Compound & Space group & System & Method & Remark & Result \\
\hline
(111) face of bare iridium & - & ordered monolayer of the alkyne C12H5F17 (R-C≡CH → RCC* + ½ H2, R = 1H,1H,2H,2H-perfluorodecyl), coverage 2.62 molecules nm⁻², 1 per surface cell & rev-vdW-DF2 & - & number of gauche defects in the tails 0 per cell; mean count of surface attachment bonds 5 per molecule; average adsorbate–substrate bond length d(C–Ir) 2.15 Å \\
bare amorphous Al2O3 & - & C atom (bonded to H and 2 C; C-C 1.38 to 1.39 Å; one of 2 alike) of intact adsorbed pyridine, coverage 0.90 per nm² & HSE06 ΔSCF on r2SCAN+rVV10 geometries & one small patch, and a learned potential made the glass; a bond of the surface opens; less sure, as electrons probably drifted into a level that the hole pulls down & C 1s core ionization energy (relative to the vacuum level of the surface with no adsorbate, calibrated using one experimental peak) 292.07 eV \\
second intermediate in the aqueous cleavage of the Si-O bond of Si(OH)3-OB(OH)2 (a cluster model of borosilicate glass) by HF with HCl & - & 3 further explicit waters, etchant at 1 mol/L, its parts already together, associative path; at this point: adduct & B3LYP-D4/C-PCM & - & Si(central)–O(leaving) bond length 1.938 Å; interatomic distance between Si and F in the new bond 1.684 Å; ∠(new ligand–central atom–leaving group) 179 degrees \\
ordered Mg$_{0.25}$Zn$_{0.75}$Se & P$\bar{4}$3m & Ar$_{i}$ defect, chemically ordered alloy & DD-RSH-CAM & the carriers may be the host's own; a lower state may be missing; a further charge may be stable; this method missed its lab check & lower end of the stable charge-state range 0.00 e \\
OH-terminated m-ZrO$_2$($\bar{1}$11) (4.5 bridging OH nm⁻²) & - & surface Zr atom (bonded to 6 O, and to C of the adsorbate; 1.6 Å below the adsorbate-free surface's top heavy atom) beside intact adsorbed pyrrole, 0.75 nm⁻² coverage & HSE06 ΔSCF on r2SCAN+rVV10 geometries & its lab check passed, but had no case like this; its calibration, in a metal, may not carry over; less sure for a transition metal in a compound & Zr 3d5/2 core ionization energy (relative to the vacuum level of the surface with no adsorbate, calibrated using one experimental peak) 185.89 eV \\
InP & F$\bar{4}$3m & P recoil, PKA bonded to 4 In, 144-atom supercell, T = 0 K, recoil about 3° off [111] and 68° from the direction to a bonded neighbor, impact parameter 2.2 Å with the In atom 4.4 Å ahead, single trajectory at a PKA energy of 9.09 eV & HSE06 on r2SCAN geometries & not checked against measurements & trajectory maximum of E$_{pot}$ − E$_{pot}$(perfect crystal) 8.54 eV \\
OsSi & Pm$\bar{3}$m & free-standing [111] nanowire (d = 0.87 nm), 24-atom Os$_{12}$Si$_{12}$ repeat unit & DFT (r2SCAN) & - & bond deficit of the ideal cut normalised to the bulk bond count (r$_{cut}$ = 3.05 Å) 29 %; share of atoms with fewer nearest neighbours than in the bulk (ideal cut) 75 % \\
non-crystalline In-Ga oxide of metal composition In:Ga = 1:5 & - & O atom (neighbours Ga at 1.87 Å (which has 5 O), Ga at 1.89 Å (4 O), In at 2.26 Å (6 O); 4.05 Å from the defect) at an O vacancy holding one H (charge 0; as H on metal; the missing O was bonded to 1 In and 2 Ga; nearest metals Ga at 1.9 Å, In at 2.2 Å, Ga at 2.3 Å, Ga at 3.1 Å and Ga at 3.5 Å) & DFT (r2SCAN) & a learned potential made the glass; this form is never the stable one in HSE06 & local s spin magnetization inside the PAW sphere 0.006 electrons; atomic p spin population (PAW sphere) 0.047 electrons \\
amorphous Ga-Zn oxide (Ga:Zn = 1:5) & - & O atom (bonded to 1 Ga and 2 Zn; to 1 Ga and 3 Zn without the defect; 3.72 Å from the defect) at an O vacancy holding two H (charge 0; as two H on metals; the missing O was bonded to 4 Zn; nearest metals Zn at 1.6 Å, Zn at 2.1 Å, Zn at 2.1 Å, Zn at 2.7 Å and Zn at 3.5 Å) & HSE06 on r2SCAN geometries & such values missed their lab check; a learned potential made the glass; includes a lasting rearrangement of the glass & electric quadrupole coupling constant C_Q of the O-17 nucleus 3.32 MHz \\
hydroxylated monoclinic HfO2(-111), with 2.3 terminal OH and 2.3 bridging OH per nm² & - & band of the bend of OH bonded to two Hf (the highest in wavenumber of 4 such; one mode per cell) at the reacting site after the step O-H* + SiCl4 → O-SiCl3* + HCl, 1.3 nm² cell & DFT (PBEsol) & not checked against measurements; the product may have lower forms & infrared intensity I$_⊥$ (per cell, field perpendicular to the surface plane) 1.3 km/mol \\
Al & Fm-3m & cleavage through a sheet of interstitial B in the (111) plane, 3.63 B per nm² or 1 per 4 primitive cells of the plane, neutral cell, cut between atomic planes 2.30 Å apart & PBEsol on rescaled r2SCAN geometries & not checked against measurements & rigid ΔW$_{sep}$ per B atom (doped minus pure crystal) 1.05 eV; maximum traction under rigid separation (estimated at the r2SCAN peak-traction opening) 16.1 GPa; relative change in maximum cleavage stress with respect to the pristine crystal, estimated at the separation where the r²SCAN traction peaks 32.7 % \\
ordered In$_{0.75}$Al$_{0.25}$As & P$\bar{4}$3m & Rh$_{In}$ defect, chemically ordered alloy & DD-RSH-CAM & - & zero-phonon line for hole capture in charge state -1 0.76 eV; reorganization energy for hole capture by the q = -1 defect 0.15 eV; average phonon energy ⟨ħω⟩ for hole trapping at a defect of charge -1 21 meV; Huang–Rhys factor (lower bound) for hole capture in the -1 charge state 7.2; classical barrier ΔE$_b$ for non-radiative hole capture in the -1 charge state 0.61 eV; photoluminescence peak energy for radiative recombination of a valence-band hole with the defect in charge state -1 0.61 eV \\